Simulation summary

Calculations on the reaction Cl* + H* → HCl(g) (recombinative desorption) at the two atoms of one dimer (Si-Cl and Ge-H) on otherwise hydrogen-covered Si₀.₅Ge₀.₅(001)-(2×1) surface, epitaxially strained to the Si lattice parameter (−2.0%) (2.36 nm² supercell) with rev-vdW-DF2//r2SCAN+rVV10 (remark: r2SCAN+rVV10 missed its lab check on barriers; no saddle was found; one random arrangement of the alloy) yield an activation barrier of 2.24 eV.
With transition-state theory with Eckart tunneling on ωB97M-V//ωB97X-D3(BJ), we obtain for the gas-phase protolysis Zn(CH3)2 + N2H4 → Zn(NH2NH)(CH3) + CH4 (remark: this method missed its lab check on rates) a log10 of the rate constant in cm³ molecule⁻¹ s⁻¹ (100 °C, high-pressure limit) of -27.4, a log10 of the rate constant in cm³ molecule⁻¹ s⁻¹ (200 °C, high-pressure limit) of -24.6, a log10 of the rate constant in cm³ molecule⁻¹ s⁻¹ (300 °C, high-pressure limit) of -22.6 and a log10 of the rate constant in cm³ molecule⁻¹ s⁻¹ (400 °C, high-pressure limit) of -21.2.
With r2SCAN+rVV10//rev-vdW-DF2, we obtain for the cyclic adsorbate cyclo[CCH(O)CHCHCH] on a Rh(211) slab (remark: the same calculation in rev-vdW-DF2 missed its lab check; the slab's lower magnetic state isn't used) a formation energy (against H2O(g), CH4(g) and H2(g)) of 5.49 eV.
Calculations on a freestanding (100)-oriented Hf₀.₅Zr₀.₅O₂ thin film 8 cation layers thick, cut from the ferroelectric orthorhombic Pca2_1 phase (polarization along c, alternating Hf and Zr planes, 2 O per 26 Å² cell on each surface replaced by 2 F each) with HSE06 on r2SCAN+rVV10 geometries (remark: not checked against measurements) yield a surface energy (mean of both faces, relative to the crystal and free HF and H2O at 0 K) of -1.09 J/m², an energy relative to the bulk monoclinic (P21/c) phase and free HF and H2O at 0 K of -151.2 meV per cation, an energy of the crystal that it was cut from relative to the bulk monoclinic (P21/c) phase of 66.5 meV per cation, an energy change from the bare film (per O replaced by 2 F, taking up HF and giving off H2O, negative if favorable) of -2.029 eV, a vacuum level at the polarization's positive face minus that at its negative face of -0.22 eV and a change in ionisation energy from the bare film (from the bulk band edge, mean of both faces) of 1.63 eV.